formula  space group  case  functional  work function [eV]
Ga3Lu  Pm-3m  (111) surface plane, 9.6 Å thick film  PBEsol  4.17